| Formula | Symmetry | Case | Method | Result |
|---|---|---|---|---|
| orthorhombic TbIrSi2 | Immm, No. 71 | - | PET-OMat-S (machine-learned potential) | wavenumber of the lowest-lying optical phonon at the Brillouin zone centre (negative if imaginary) 84.94 cm^-1 |
| hexagonal Na2MgCd | P6_3/mmc, No. 194 | - | PBE | wavenumber of the lowest-lying optical phonon at the Brillouin zone centre (negative if imaginary) 56.46 cm^-1 |
| trigonal SnAl2 | P-3m1, No. 164 | at the lattice parameters of GaAl2 | PET-MAD-S 1.6 (machine-learned potential) | wavenumber of the lowest-lying optical phonon at the Brillouin zone centre (negative if imaginary) 104.8 cm^-1 |
| chalcopyrite CuAlSe2 | I-42d, No. 122 | +1.5% (001) biaxial strain | PBEsol | wavenumber of the lowest-lying optical phonon at the Brillouin zone centre (negative if imaginary) 60.16 cm^-1 |
| orthorhombic Hg2NaAlAs2 | Ibam, No. 72 | - | MACE-MPA-0 (machine-learned potential) | wavenumber of the lowest-lying optical phonon at the Brillouin zone centre (negative if imaginary) -32.66 cm^-1 |
| Ca | P63/mmc | - | PBEsol | wavenumber of the lowest-lying optical phonon at the Brillouin zone centre (negative if imaginary) 44.63 cm^-1 |
| cubic Li3Cd | Fm-3m, No. 225 | - | LDA | wavenumber of the lowest-lying optical phonon at the Brillouin zone centre (negative if imaginary) 207.0 cm^-1 |
| cubic Li3Au | Fm-3m, No. 225 | - | PBE+D3 | wavenumber of the lowest-lying optical phonon at the Brillouin zone centre (negative if imaginary) 204.4 cm^-1 |
| cubic Ni4GeS8 | F-43m, No. 216 | - | PET-OMat-S (machine-learned potential) | wavenumber of the lowest-lying optical phonon at the Brillouin zone centre (negative if imaginary) 100.8 cm^-1 |
| trigonal Mg3As2 | P-3m1, No. 164 | at the lattice parameters of Mg3Sb2 | PET-OMAD-S (machine-learned potential) | wavenumber of the lowest-lying optical phonon at the Brillouin zone centre (negative if imaginary) -60.12 cm^-1 |
| trigonal Ga3AlN3P | P3m1, No. 156 | - | PET-OMAD-S (machine-learned potential) | wavenumber of the lowest-lying optical phonon at the Brillouin zone centre (negative if imaginary) 81.64 cm^-1 |
| InSb | - | +3% (001) biaxial strain | PBEsol | wavenumber of the lowest-lying optical phonon at the Brillouin zone centre (negative if imaginary) 167.2 cm^-1 |
| WMoSe4 | - | two-dimensional crystal, ΔL/L0 = +2.25% along the in-plane direction orthogonal to a shortest lattice vector, other dimensions clamped | Stillinger-Weber (force field) | wavenumber of the lowest-lying optical phonon at the Brillouin zone centre (negative if imaginary) 120.3 cm^-1 |
| tetragonal Cu2HgSnSe4 | I-4, No. 82 | - | SevenNet-l3i5 (machine-learned potential) | wavenumber of the lowest-lying optical phonon at the Brillouin zone centre (negative if imaginary) 40.48 cm^-1 |
| monoclinic ZnHfO3 | Cm, No. 8 | - | SevenNet-l3i5 (machine-learned potential) | wavenumber of the lowest-lying optical phonon at the Brillouin zone centre (negative if imaginary) 59.13 cm^-1 |
| rhombohedral AlBAs2 | R3m, No. 160 | - | PET-OMAD-S (machine-learned potential) | wavenumber of the lowest-lying optical phonon at the Brillouin zone centre (negative if imaginary) 81.64 cm^-1 |
| hexagonal Pt7Si4 | P-6m2, No. 187 | - | MACE-MPA-0 (machine-learned potential) | wavenumber of the lowest-lying optical phonon at the Brillouin zone centre (negative if imaginary) -123.0 cm^-1 |
| tetragonal NiCuAl2 | P4/mmm, No. 123 | - | LDA | wavenumber of the lowest-lying optical phonon at the Brillouin zone centre (negative if imaginary) 155.3 cm^-1 |
| Pb2TiCrO6 | P4/mmm | - | SevenNet-l3i5 (machine-learned potential) | wavenumber of the lowest-lying optical phonon at the Brillouin zone centre (negative if imaginary) -200.7 cm^-1 |
| rhombohedral Sn3Ge3N8 | R3, No. 146 | - | PET-MAD-S 1.6 (machine-learned potential) | wavenumber of the lowest-lying optical phonon at the Brillouin zone centre (negative if imaginary) 98.13 cm^-1 |
| Zn3S2Se | P3m1 | +1.2% biaxial strain in the (0001) plane | PBEsol | wavenumber of the lowest-lying optical phonon at the Brillouin zone centre (negative if imaginary) 33.19 cm^-1; mean clamped-ion dielectric constant 6.551; isotropically averaged refractive index n(λ → ∞) 2.560 |
| cubic CdPdAl2 | Fm-3m, No. 225 | - | PBEsol | wavenumber of the lowest-lying optical phonon at the Brillouin zone centre (negative if imaginary) 54.12 cm^-1 |
| trigonal InGaN2 | P3m1, No. 156 | - | PBEsol | wavenumber of the lowest-lying optical phonon at the Brillouin zone centre (negative if imaginary) 105.8 cm^-1 |
| cubic Li2O | Fm-3m, No. 225 | +1.2% (110) biaxial strain | PBE+D3 | wavenumber of the lowest-lying optical phonon at the Brillouin zone centre (negative if imaginary) 409.6 cm^-1 |
| L12 Pd3Sn | Pm-3m | +1% uniaxial strain along [111] | PBE | wavenumber of the lowest-lying optical phonon at the Brillouin zone centre (negative if imaginary) 98.23 cm^-1 |
| B20 CoGe | P213 | - | PBE | wavenumber of the lowest-lying optical phonon at the Brillouin zone centre (negative if imaginary) 135.9 cm^-1 |
| WMoS4 | - | two-dimensional crystal, +0.8% uniaxial strain along the shortest lattice vector | Stillinger-Weber (force field) | wavenumber of the lowest-lying optical phonon at the Brillouin zone centre (negative if imaginary) 141.8 cm^-1 |
| hexagonal YOs3AlSi | P6_3/mmc, No. 194 | - | MACE-MPA-0 (machine-learned potential) | wavenumber of the lowest-lying optical phonon at the Brillouin zone centre (negative if imaginary) -53.80 cm^-1 |
| rutile MnF2 | P42/mnm | - | PBEsol | wavenumber of the lowest-lying optical phonon at the Brillouin zone centre (negative if imaginary) 52.37 cm^-1 |
| tetragonal Ba2HfO4 | I4/mmm, No. 139 | pressure: 12 GPa | optB88-vdW | wavenumber of the lowest-lying optical phonon at the Brillouin zone centre (negative if imaginary) 109.8 cm^-1 |
| cubic perovskite BaTiO3 | - | - | PBEsol | wavenumber of the lowest-lying optical phonon at the Brillouin zone centre (negative if imaginary) -200.7 cm^-1 |
| Heusler YAu2In | - | - | AM05 | wavenumber of the lowest-lying optical phonon at the Brillouin zone centre (negative if imaginary) 68.92 cm^-1 |